Simulation summary

According to WC, TlAgTe (#129) (remark: doubtful: it includes the strain energy of another functional's geometry) has a relative energy E_rel (reference: Pnma structure) of 4.78 meV per atom.